Relaxed structures from a DFT study of interstitial H in a stack of amorphous HfO2 between Ru(0001) electrodes

They can include metastable forms and reference structures, such as a clean host or a free molecule. Learned potentials proposed many of the starting structures, and made any amorphous part.

A periodic cell (HHf43O86Ru75), relaxed in r2SCAN:
205
Lattice="9.7515 0 0 0.3751 9.7442 0 0.8912 0.2495 27.3937" pbc="T T T"
Ru 9.485 0.328 0.036
Ru 2.333 0.968 0.037
Ru 7.589 2.292 0.032
Ru 5.776 4.176 0.004
Ru 9.093 7.403 0.024
Ru 1.946 8.127 0.002
Ru 0.419 2.834 0.111
Ru 8.325 4.812 0.051
Ru 3.851 0.495 2.041
Ru 6.462 1.151 2.026
Ru 4.591 3.106 2.024
Ru 2.723 5.08 1.983
Ru 5.337 5.735 1.992
Ru 7.957 6.351 2.039
Ru 0.847 6.993 2.029
Ru 3.483 7.652 1.999
Ru 6.106 8.306 1.989
Ru 9.094 1.789 2.123
Ru 1.969 2.449 2.139
Ru 7.229 3.739 2.12
Ru 9.855 4.415 2.11
Ru 8.711 8.945 2.055
Ru 1.605 9.6 2.059
Ru 9.465 0.274 4.224
Ru 2.362 0.926 4.21
Ru 4.984 1.581 4.178
Ru 7.595 2.211 4.206
Ru 0.469 2.886 4.213
Ru 3.098 3.584 4.175
Ru 5.712 4.229 4.158
Ru 8.356 4.857 4.199
Ru 1.251 5.507 4.198
Ru 3.851 6.145 4.177
Ru 6.467 6.801 4.185
Ru 9.107 7.444 4.202
Ru 1.981 8.085 4.204
Ru 4.611 8.736 4.188
Ru 7.216 9.381 4.193
Ru 3.845 0.487 6.35
Ru 1.985 2.458 6.309
Ru 4.605 3.116 6.267
Ru 7.199 3.74 6.287
Ru 9.85 4.404 6.328
Ru 2.73 5.07 6.335
Ru 7.98 6.333 6.336
Ru 3.479 7.656 6.334
Ru 6.476 1.153 6.356
Ru 9.096 1.797 6.36
Ru 5.353 5.711 6.359
Ru 0.844 7.012 6.37
Ru 6.077 8.309 6.365
Ru 8.703 8.951 6.381
Ru 1.585 9.605 6.354
Ru 3.163 3.556 8.307
Ru 8.338 4.778 8.349
Ru 2.35 0.971 8.446
Ru 4.98 1.672 8.364
Ru 7.549 2.274 8.385
Ru 0.562 2.869 8.362
Ru 5.71 4.185 8.368
Ru 6.525 6.806 8.433
Ru 9.094 7.388 8.4
Ru 1.98 8.119 8.386
Ru 4.549 8.746 8.447
Ru 7.131 9.455 8.444
Ru 9.444 0.225 8.491
Ru 1.218 5.482 8.46
Ru 3.846 6.123 8.504
O 1.616 2.087 10.164
O 8.714 3.461 10.305
O 7.591 7.042 10.377
O 6.46 0.259 10.548
O 1.23 5.28 10.639
O 9.197 0.149 10.821
O 3.677 5.914 10.786
Hf 2.09 7.28 10.919
Hf 8.876 5.458 10.961
Hf 2.721 3.768 11.092
Hf 5.651 6.256 11.099
Hf 4.474 0.187 11.152
Hf 9.671 2.029 11.279
Hf 8.095 8.719 11.524
O 4.049 2.132 11.608
O 6.961 4.861 11.689
O 9.877 7.333 11.689
O 2.972 9.021 11.691
O 5.787 8.138 11.869
O 1.198 3.214 12.317
O 3.5 4.228 12.908
O 9.186 4.918 12.982
O 5.337 6.048 13.206
O 2.251 7.024 13.165
O 7.933 7.039 13.227
O 9.131 1.775 13.339
O 4.442 0.282 13.352
O 7.615 9.493 13.387
Hf 4.165 2.405 13.722
Hf 7.25 4.896 13.749
Hf 10.033 6.664 13.768
Hf 2.832 9.232 13.772
O 2.231 1.565 13.914
O 6.235 3.016 13.868
Hf 6.171 7.969 13.94
Hf 0.763 2.984 14.347
Hf 3.57 5.837 14.316
O 10.423 8.764 14.393
O 1.463 5.013 14.593
O 4.239 7.919 14.65
H 6.549 2.52 14.655
Hf 8.446 0.538 14.815
O 8.566 3.931 15.244
O 6.701 6.18 15.232
O 4.188 4.191 15.282
O 4.349 1.605 15.688
O 9.541 6.621 15.813
O 6.438 8.703 15.886
O 2.658 9.468 15.867
O 9.857 1.587 15.967
O 7.273 1.583 16.112
O 2.58 6.758 16.173
O 1.907 3.137 16.267
O 8.858 8.944 16.504
Hf 4.628 9.463 16.478
Hf 1.125 8.33 16.566
Hf 1.333 5.127 16.69
Hf 7.593 7.091 16.77
Hf 4.01 3.159 16.978
Hf 7.952 3.401 17.072
O 5.932 3.584 17.68
O 5.313 6.533 17.674
Hf 0.975 1.939 17.836
O 3.078 4.791 17.848
O 7.837 5.378 17.85
Hf 7.414 0.294 17.93
O 9.907 3.948 17.941
O 5.461 0.703 17.97
O 1.013 6.686 18.093
O 3.848 8.78 18.156
O 1.075 9.629 18.179
O 2.994 1.818 18.268
O 8.489 1.955 18.444
Hf 3.333 6.819 18.391
O 7.451 8.133 18.512
Hf 6.001 5.215 18.981
Hf 4.316 0.799 19.67
Hf 9.593 5.51 19.774
O 4.302 6.063 20.048
O 8.603 9.77 20.041
O 2.419 7.581 20.062
O 7.32 6.157 20.221
Hf 1.014 9.027 20.218
O 8.422 3.935 20.325
O 1.558 4.822 20.318
O 10.392 1.596 20.392
O 5.525 8.771 20.404
O 9.493 7.454 20.45
O 6.139 1.457 20.631
O 5.598 4.076 20.639
Hf 7.446 8.123 20.701
Hf 8.323 1.996 20.815
O 3.189 9.745 20.791
O 3.604 2.467 20.886
Hf 3.245 4.556 21.308
Hf 4.01 7.789 21.395
Hf 6.996 5.033 21.968
Hf 2.005 1.46 22.076
Hf 5.327 2.423 22.245
O 5.897 6.879 22.177
O 1.217 9.314 22.216
O 7.313 3.04 22.448
O 8.891 5.64 22.402
O 2.974 6.233 22.429
O 8.855 1.277 22.744
O 2.04 3.455 22.709
O 7.708 8.609 22.728
O 4.807 4.264 22.918
O 3.969 1.163 23.01
O 4.053 8.353 23.365
Hf 9.427 9.104 23.589
O 10.401 7.384 23.983
O 6.98 5.356 24.075
Hf 6.207 7.487 24.127
O 1.709 1.291 24.157
Hf 2.663 6.896 24.309
Hf 8.001 2.235 24.373
O 5.997 2.372 24.427
O 9.376 3.684 24.435
Hf 9.153 5.789 24.363
Hf 1.655 3.259 24.742
Hf 3.523 0.236 24.76
Hf 5.364 4.312 24.956
O 4.626 6.317 25.03
O 1.581 5.343 25.059
O 7.995 7.398 25.126
O 8.469 0.431 25.191
O 5.687 9.11 25.233
O 3.573 3.536 25.29
O 2.584 8.592 25.39
Ru 5.88 1.879 27.346
Ru 2.028 5.684 27.321
Ru 4.728 6.367 27.274
Ru 7.45 7.035 27.267
Ru 5.518 9.02 27.32
Ru 8.173 9.697 27.32
Ru 3.898 3.741 27.375

A periodic cell (HHf43O86Ru75), relaxed in r2SCAN:
205
Lattice="9.7515 0 0 0.3751 9.7442 0 0.8912 0.2495 27.3937" pbc="T T T"
Ru 9.481 0.327 0.037
Ru 2.328 0.966 0.041
Ru 7.584 2.288 0.036
Ru 5.771 4.173 0.009
Ru 9.091 7.401 0.023
Ru 1.946 8.127 0.005
Ru 0.416 2.833 0.114
Ru 8.322 4.808 0.056
Ru 3.847 0.493 2.044
Ru 6.458 1.149 2.03
Ru 4.587 3.104 2.028
Ru 2.718 5.077 1.987
Ru 5.332 5.731 1.998
Ru 7.953 6.349 2.042
Ru 0.842 6.99 2.03
Ru 3.478 7.649 2.002
Ru 6.102 8.304 1.994
Ru 9.09 1.788 2.125
Ru 1.964 2.447 2.142
Ru 7.224 3.736 2.126
Ru 9.851 4.412 2.113
Ru 8.707 8.943 2.057
Ru 1.6 9.597 2.06
Ru 9.46 0.273 4.225
Ru 2.357 0.926 4.211
Ru 4.979 1.579 4.183
Ru 7.59 2.21 4.21
Ru 0.465 2.885 4.217
Ru 3.092 3.582 4.18
Ru 5.707 4.227 4.163
Ru 8.351 4.856 4.203
Ru 1.247 5.505 4.201
Ru 3.846 6.142 4.179
Ru 6.462 6.799 4.188
Ru 9.101 7.442 4.201
Ru 1.976 8.084 4.205
Ru 4.606 8.734 4.191
Ru 7.212 9.379 4.195
Ru 3.835 0.484 6.346
Ru 1.98 2.454 6.316
Ru 4.601 3.116 6.274
Ru 7.195 3.74 6.294
Ru 9.844 4.402 6.332
Ru 2.728 5.063 6.344
Ru 7.974 6.332 6.34
Ru 3.474 7.653 6.331
Ru 6.471 1.153 6.361
Ru 9.095 1.795 6.362
Ru 5.347 5.711 6.357
Ru 0.837 7.012 6.364
Ru 6.071 8.308 6.366
Ru 8.7 8.952 6.381
Ru 1.579 9.607 6.356
Ru 3.155 3.551 8.32
Ru 4.981 1.668 8.361
Ru 7.543 2.276 8.387
Ru 0.557 2.876 8.371
Ru 5.701 4.177 8.375
Ru 8.336 4.773 8.356
Ru 1.212 5.489 8.447
Ru 6.523 6.812 8.432
Ru 9.093 7.391 8.397
Ru 1.973 8.125 8.375
Ru 7.131 9.452 8.44
Ru 9.44 0.226 8.501
Ru 2.345 0.972 8.452
Ru 3.84 6.127 8.503
Ru 4.544 8.731 8.454
O 1.68 2.097 10.207
O 8.751 3.482 10.284
O 7.557 7.07 10.37
O 6.465 0.223 10.546
O 1.199 5.322 10.626
O 9.199 0.158 10.821
O 3.645 5.948 10.784
Hf 2.074 7.334 10.917
H 5.083 2.682 10.981
Hf 8.832 5.489 10.981
Hf 2.627 3.9 11.084
Hf 5.633 6.256 11.094
Hf 4.873 9.833 11.133
Hf 9.689 2.035 11.275
O 4.347 2.24 11.444
O 6.941 4.853 11.633
Hf 8.112 8.716 11.56
O 9.869 7.354 11.658
O 2.942 9.048 11.684
O 5.756 8.127 11.897
O 1.179 3.257 12.312
O 3.517 4.21 12.868
O 9.16 4.911 12.968
O 2.223 6.984 13.116
O 7.948 7.059 13.133
O 4.395 0.403 13.247
O 5.338 6.026 13.203
O 9.143 1.766 13.324
O 7.581 9.486 13.414
O 6.231 3.067 13.72
Hf 7.202 4.775 13.732
Hf 4.358 2.486 13.778
Hf 10.012 6.66 13.755
Hf 2.823 9.333 13.766
O 2.235 1.604 13.884
Hf 6.206 7.899 13.967
Hf 0.783 2.974 14.347
Hf 3.546 5.858 14.282
O 10.422 8.769 14.377
O 1.465 5.008 14.576
O 4.237 7.965 14.574
Hf 8.384 0.599 14.829
O 6.755 6.17 15.199
O 8.602 3.906 15.257
O 4.193 4.206 15.267
O 4.365 1.613 15.692
O 9.547 6.62 15.8
O 6.417 8.66 15.891
O 2.666 9.487 15.861
O 9.857 1.575 15.974
O 2.589 6.763 16.14
O 7.278 1.545 16.214
O 1.909 3.138 16.265
Hf 1.119 8.347 16.529
O 8.844 8.938 16.486
Hf 4.638 9.471 16.48
Hf 1.324 5.133 16.665
Hf 7.596 7.081 16.777
Hf 4.006 3.174 16.973
Hf 7.941 3.374 17.057
O 5.921 3.586 17.69
O 5.328 6.527 17.673
Hf 0.982 1.943 17.834
O 3.072 4.801 17.828
O 9.918 3.953 17.939
O 7.846 5.365 17.857
Hf 7.449 0.288 17.96
O 5.481 0.666 17.985
O 1.022 6.694 18.068
O 3.845 8.776 18.145
O 1.058 9.629 18.17
O 3.009 1.816 18.26
Hf 3.339 6.816 18.376
O 8.503 1.973 18.484
O 7.482 8.116 18.523
Hf 6.01 5.21 18.992
Hf 4.333 0.798 19.669
Hf 9.6 5.508 19.716
O 4.304 6.049 20.042
O 2.434 7.578 20.049
O 8.623 9.762 20.07
O 7.346 6.145 20.225
Hf 1.026 9.018 20.209
O 1.561 4.832 20.301
O 10.411 1.586 20.395
O 8.475 3.946 20.377
O 9.513 7.438 20.441
O 5.542 8.763 20.402
O 6.15 1.456 20.63
O 5.637 4.073 20.652
Hf 7.464 8.11 20.709
Hf 8.343 2 20.822
O 3.205 9.739 20.789
O 3.61 2.476 20.879
Hf 3.227 4.559 21.309
Hf 4.023 7.784 21.386
Hf 7.036 5.033 21.98
Hf 2.012 1.452 22.071
Hf 5.332 2.433 22.235
O 5.912 6.868 22.172
O 1.232 9.296 22.213
O 2.963 6.244 22.426
O 7.319 3.034 22.46
O 8.893 5.678 22.467
O 2.024 3.451 22.702
O 7.719 8.606 22.739
O 8.889 1.294 22.753
O 4.781 4.258 22.925
O 3.977 1.164 22.997
O 4.079 8.349 23.362
Hf 9.439 9.116 23.582
O 6.964 5.345 24.09
O 10.392 7.408 24.063
Hf 6.194 7.477 24.127
O 1.72 1.286 24.156
Hf 2.66 6.906 24.307
Hf 7.998 2.235 24.379
O 5.992 2.366 24.43
Hf 9.143 5.798 24.416
O 9.369 3.687 24.463
Hf 1.649 3.257 24.729
Hf 3.547 0.247 24.753
Hf 5.347 4.303 24.952
O 4.613 6.311 25.037
O 1.601 5.339 25.059
O 8.468 0.43 25.19
O 7.958 7.384 25.165
O 5.693 9.104 25.243
O 3.566 3.501 25.3
O 2.623 8.597 25.394
Ru 5.878 1.878 27.35
Ru 2.023 5.678 27.321
Ru 4.723 6.362 27.279
Ru 7.443 7.032 27.277
Ru 5.516 9.017 27.326
Ru 8.169 9.694 27.322
Ru 3.895 3.738 27.38

A periodic cell (HHf43O86Ru75), relaxed in HSE06:
205
Lattice="9.7515 0 0 0.3751 9.7442 0 0.8912 0.2495 27.3937" pbc="T T T"
Ru 4.998 1.624 0.017
Ru 2.996 3.474 0.034
Ru 9.48 0.324 0.101
Ru 2.317 0.948 0.097
Ru 7.571 2.279 0.089
Ru 5.771 4.152 0.058
Ru 8.313 4.796 0.117
Ru 9.085 7.381 0.072
Ru 1.95 8.129 0.059
Ru 0.414 2.823 0.17
Ru 2.714 5.064 2.01
Ru 5.332 5.723 2.022
Ru 3.473 7.635 2.032
Ru 6.097 8.294 2.028
Ru 3.842 0.481 2.071
Ru 6.462 1.142 2.053
Ru 4.583 3.096 2.051
Ru 9.846 4.4 2.145
Ru 7.95 6.335 2.066
Ru 0.841 6.98 2.057
Ru 8.7 8.924 2.084
Ru 1.602 9.586 2.088
Ru 9.084 1.783 2.154
Ru 1.961 2.433 2.177
Ru 7.225 3.714 2.178
Ru 9.456 0.257 4.224
Ru 2.368 0.902 4.214
Ru 4.983 1.553 4.188
Ru 7.589 2.189 4.218
Ru 0.461 2.87 4.22
Ru 3.089 3.584 4.181
Ru 5.698 4.229 4.159
Ru 8.35 4.844 4.211
Ru 1.256 5.505 4.196
Ru 3.853 6.114 4.187
Ru 6.458 6.78 4.191
Ru 9.107 7.424 4.211
Ru 1.958 8.071 4.217
Ru 4.603 8.731 4.192
Ru 7.206 9.367 4.193
Ru 3.833 0.455 6.338
Ru 6.468 1.129 6.332
Ru 9.097 1.775 6.329
Ru 1.985 2.437 6.282
Ru 4.598 3.1 6.255
Ru 7.183 3.733 6.288
Ru 9.841 4.397 6.318
Ru 2.716 5.056 6.319
Ru 5.349 5.694 6.338
Ru 7.971 6.311 6.317
Ru 3.472 7.643 6.308
Ru 6.06 8.283 6.347
Ru 1.574 9.584 6.337
Ru 0.837 6.995 6.357
Ru 8.691 8.936 6.365
Ru 4.999 1.67 8.318
Ru 7.498 2.258 8.318
Ru 0.589 2.862 8.313
Ru 3.146 3.545 8.252
Ru 5.684 4.138 8.313
Ru 8.354 4.677 8.348
Ru 1.982 8.108 8.34
Ru 9.445 0.202 8.442
Ru 2.317 0.953 8.402
Ru 1.223 5.465 8.421
Ru 6.538 6.802 8.409
Ru 9.051 7.391 8.373
Ru 4.537 8.708 8.408
Ru 7.106 9.431 8.393
Ru 3.825 6.101 8.467
O 1.592 2.085 10.097
O 8.704 3.532 10.243
O 7.649 7.095 10.265
O 6.433 0.309 10.495
O 1.231 5.301 10.586
O 9.167 0.178 10.741
O 3.681 5.907 10.72
Hf 8.889 5.511 10.929
Hf 2.087 7.281 10.875
Hf 2.711 3.757 11.038
Hf 5.639 6.303 11.021
Hf 4.443 0.185 11.117
Hf 9.644 2.054 11.195
Hf 8.074 8.758 11.465
O 4.037 2.138 11.561
O 6.969 4.939 11.606
O 9.876 7.363 11.668
O 2.971 9.009 11.672
O 5.828 8.164 11.812
O 1.167 3.211 12.243
H 6.381 2.885 12.453
O 3.439 4.229 12.875
O 9.173 4.942 12.943
O 5.317 6.079 13.141
O 2.241 7.015 13.129
O 7.914 7.035 13.187
O 4.434 0.29 13.304
O 9.117 1.773 13.281
O 6.205 3.061 13.385
O 7.618 9.492 13.357
Hf 4.165 2.414 13.707
Hf 7.233 4.94 13.705
Hf 10.023 6.686 13.75
Hf 2.816 9.234 13.754
O 2.225 1.578 13.86
Hf 6.159 7.982 13.906
Hf 0.757 2.982 14.271
Hf 3.566 5.83 14.258
O 10.423 8.767 14.38
O 1.441 5.01 14.558
O 4.225 7.927 14.596
Hf 8.395 0.58 14.811
O 8.464 3.926 15.181
O 4.295 4.154 15.187
O 6.676 6.204 15.196
O 4.358 1.607 15.656
O 9.532 6.621 15.799
O 2.655 9.488 15.845
O 9.844 1.634 15.908
O 6.414 8.693 15.86
O 2.579 6.758 16.108
O 7.282 1.546 16.188
O 1.94 3.145 16.207
Hf 1.124 8.33 16.547
O 8.853 8.953 16.48
Hf 4.63 9.479 16.476
Hf 1.348 5.138 16.641
Hf 7.542 7.087 16.777
Hf 4.036 3.172 16.933
Hf 7.937 3.382 17.029
O 5.936 3.592 17.693
O 5.365 6.531 17.716
Hf 0.999 1.949 17.756
O 3.101 4.806 17.764
O 9.922 3.945 17.869
O 7.857 5.369 17.867
Hf 7.456 0.302 17.954
O 5.475 0.664 17.987
O 1.054 6.692 18.058
O 3.823 8.751 18.114
O 3.022 1.831 18.232
O 1.063 9.651 18.162
Hf 3.367 6.798 18.401
O 8.525 1.982 18.453
O 7.497 8.133 18.517
Hf 6.034 5.192 19.042
Hf 4.344 0.806 19.692
Hf 9.589 5.535 19.683
O 4.299 5.993 20.07
O 2.466 7.591 20.063
O 8.627 9.782 20.072
Hf 1.051 9.038 20.225
O 1.549 4.853 20.281
O 7.377 6.156 20.25
O 8.545 3.955 20.41
O 9.525 7.455 20.426
O 5.537 8.744 20.402
O 10.41 1.562 20.466
O 6.136 1.436 20.656
O 5.755 4.049 20.679
Hf 7.476 8.133 20.72
O 3.222 9.747 20.816
Hf 8.371 2.01 20.855
O 3.618 2.499 20.902
Hf 3.133 4.556 21.385
Hf 4.038 7.766 21.425
Hf 7.08 5.044 22.022
Hf 2.032 1.44 22.122
O 5.914 6.864 22.203
O 1.239 9.277 22.241
Hf 5.342 2.454 22.254
O 7.338 3.036 22.492
O 2.934 6.261 22.471
O 8.902 5.71 22.556
O 1.992 3.44 22.74
O 8.881 1.285 22.789
O 7.737 8.585 22.754
O 4.758 4.257 22.946
O 3.99 1.17 23.028
O 4.083 8.343 23.402
Hf 9.444 9.111 23.607
O 6.948 5.335 24.126
O 1.739 1.283 24.196
O 10.383 7.421 24.187
Hf 6.181 7.459 24.176
Hf 8 2.226 24.422
O 5.997 2.375 24.449
Hf 2.657 6.914 24.372
O 9.373 3.678 24.512
Hf 9.134 5.792 24.505
Hf 3.568 0.248 24.796
Hf 1.645 3.247 24.813
Hf 5.337 4.293 24.984
O 1.619 5.33 25.118
O 4.611 6.304 25.095
O 8.455 0.411 25.216
O 7.921 7.352 25.238
O 5.686 9.083 25.302
O 3.571 3.48 25.359
O 2.66 8.598 25.459
Ru 4.717 6.349 27.326
Ru 7.446 7.026 27.332
Ru 2.014 5.652 27.357
Ru 5.51 9.008 27.378
Ru 8.17 9.691 27.37

A periodic cell (HHf43O86Ru75), relaxed in HSE06:
205
Lattice="9.7515 0 0 0.3751 9.7442 0 0.8912 0.2495 27.3937" pbc="T T T"
Ru 4.996 1.625 0.015
Ru 2.993 3.477 0.034
Ru 9.478 0.326 0.1
Ru 2.314 0.95 0.095
Ru 7.569 2.282 0.087
Ru 5.771 4.155 0.058
Ru 8.31 4.798 0.115
Ru 9.082 7.382 0.073
Ru 1.945 8.129 0.058
Ru 0.412 2.825 0.166
Ru 4.58 3.098 2.05
Ru 2.712 5.066 2.009
Ru 5.33 5.726 2.02
Ru 3.471 7.638 2.031
Ru 6.095 8.296 2.026
Ru 3.841 0.483 2.069
Ru 6.46 1.143 2.052
Ru 9.844 4.402 2.143
Ru 7.947 6.337 2.065
Ru 0.839 6.982 2.057
Ru 8.698 8.927 2.083
Ru 1.601 9.588 2.087
Ru 9.082 1.785 2.152
Ru 1.958 2.435 2.175
Ru 7.224 3.716 2.178
Ru 9.455 0.26 4.223
Ru 2.366 0.905 4.213
Ru 4.981 1.555 4.187
Ru 7.588 2.19 4.217
Ru 0.459 2.872 4.219
Ru 3.087 3.585 4.18
Ru 5.696 4.23 4.158
Ru 8.349 4.847 4.21
Ru 1.255 5.506 4.195
Ru 3.851 6.116 4.186
Ru 6.456 6.782 4.189
Ru 9.104 7.426 4.21
Ru 1.956 8.074 4.216
Ru 4.602 8.733 4.191
Ru 7.203 9.369 4.191
Ru 3.831 0.457 6.337
Ru 6.467 1.129 6.33
Ru 9.096 1.778 6.328
Ru 1.983 2.44 6.283
Ru 4.597 3.101 6.252
Ru 7.181 3.734 6.287
Ru 9.839 4.398 6.316
Ru 2.714 5.058 6.318
Ru 5.347 5.695 6.338
Ru 7.969 6.314 6.317
Ru 3.47 7.645 6.305
Ru 6.058 8.283 6.347
Ru 1.572 9.587 6.337
Ru 0.834 6.997 6.355
Ru 8.689 8.937 6.364
Ru 4.996 1.671 8.316
Ru 7.497 2.258 8.317
Ru 0.586 2.864 8.315
Ru 3.146 3.545 8.252
Ru 5.683 4.141 8.313
Ru 8.353 4.679 8.347
Ru 1.98 8.108 8.338
Ru 9.443 0.204 8.441
Ru 2.314 0.957 8.403
Ru 1.221 5.468 8.421
Ru 6.536 6.801 8.412
Ru 9.056 7.391 8.37
Ru 4.533 8.712 8.405
Ru 7.105 9.429 8.391
Ru 3.825 6.102 8.467
O 1.578 2.09 10.1
O 8.715 3.543 10.232
O 7.626 7.078 10.283
O 6.432 0.273 10.476
O 1.23 5.304 10.588
O 3.682 5.915 10.72
O 9.162 0.191 10.757
Hf 8.885 5.508 10.934
Hf 2.089 7.288 10.87
Hf 2.71 3.76 11.03
Hf 5.644 6.287 11.039
Hf 4.453 0.183 11.114
Hf 9.635 2.068 11.21
Hf 8.077 8.75 11.468
O 4.028 2.133 11.558
O 6.965 4.91 11.635
O 9.877 7.365 11.658
O 2.976 9.014 11.669
O 5.817 8.154 11.829
O 1.181 3.211 12.256
O 3.482 4.231 12.858
O 9.184 4.939 12.943
O 2.235 7.032 13.128
O 5.336 6.063 13.16
O 7.93 7.043 13.173
O 4.432 0.3 13.304
O 9.128 1.782 13.296
O 7.625 9.493 13.361
Hf 4.156 2.416 13.678
Hf 7.244 4.922 13.701
Hf 10.025 6.684 13.748
Hf 2.832 9.24 13.749
O 6.228 3.037 13.808
O 2.231 1.583 13.881
Hf 6.176 7.972 13.913
Hf 0.76 2.994 14.293
Hf 3.56 5.844 14.259
O 10.427 8.773 14.381
H 6.551 2.551 14.591
O 1.453 5.023 14.558
O 4.235 7.926 14.587
Hf 8.453 0.546 14.793
O 8.54 3.942 15.205
O 4.189 4.207 15.237
O 6.714 6.206 15.193
O 4.362 1.628 15.655
O 9.547 6.635 15.8
O 2.667 9.478 15.844
O 9.864 1.609 15.92
O 6.415 8.698 15.868
O 7.289 1.585 16.106
O 2.586 6.768 16.129
O 1.921 3.151 16.231
O 8.856 8.954 16.486
Hf 4.635 9.499 16.474
Hf 1.132 8.332 16.554
Hf 1.354 5.145 16.652
Hf 7.553 7.094 16.781
Hf 4.025 3.184 16.943
Hf 7.958 3.408 17.042
O 5.943 3.604 17.678
O 5.366 6.532 17.708
Hf 0.995 1.951 17.774
O 3.092 4.811 17.805
Hf 7.446 0.308 17.934
O 9.924 3.957 17.896
O 7.86 5.381 17.868
O 5.481 0.7 17.976
O 1.05 6.697 18.068
O 3.852 8.772 18.126
O 3.019 1.832 18.238
O 1.077 9.647 18.166
O 8.522 1.977 18.425
Hf 3.369 6.814 18.398
O 7.483 8.15 18.515
Hf 6.03 5.199 19.033
Hf 4.34 0.808 19.686
Hf 9.597 5.529 19.713
O 4.304 6.025 20.066
O 2.46 7.6 20.06
O 8.619 9.792 20.054
Hf 1.044 9.043 20.224
O 1.551 4.849 20.31
O 7.359 6.165 20.251
O 8.501 3.95 20.379
O 9.517 7.462 20.429
O 5.537 8.759 20.41
O 10.402 1.573 20.454
O 6.139 1.449 20.657
O 5.694 4.067 20.679
Hf 7.474 8.14 20.717
O 3.216 9.753 20.814
Hf 8.356 2.01 20.855
O 3.616 2.489 20.905
Hf 3.177 4.561 21.37
Hf 4.032 7.779 21.425
Hf 7.048 5.05 22.019
Hf 2.03 1.451 22.116
O 5.904 6.875 22.211
O 1.233 9.291 22.236
Hf 5.338 2.446 22.262
O 7.33 3.045 22.486
O 8.888 5.695 22.526
O 2.95 6.258 22.465
O 2.018 3.447 22.741
O 7.737 8.591 22.749
O 8.868 1.287 22.783
O 3.986 1.169 23.035
O 4.772 4.259 22.952
O 4.068 8.349 23.404
Hf 9.443 9.115 23.605
O 6.95 5.343 24.124
O 10.384 7.411 24.142
O 1.73 1.289 24.19
Hf 6.181 7.467 24.181
Hf 8.003 2.231 24.422
Hf 2.656 6.912 24.364
O 6.001 2.378 24.454
O 9.378 3.683 24.496
Hf 9.133 5.792 24.479
Hf 3.549 0.245 24.799
Hf 1.651 3.255 24.802
Hf 5.344 4.299 24.992
O 1.613 5.336 25.118
O 4.612 6.308 25.094
O 8.457 0.415 25.215
O 7.932 7.36 25.226
O 5.677 9.09 25.3
O 3.573 3.492 25.358
O 2.637 8.594 25.457
Ru 4.715 6.353 27.324
Ru 7.445 7.028 27.327
Ru 2.012 5.656 27.357
Ru 5.506 9.011 27.376
Ru 8.168 9.693 27.369
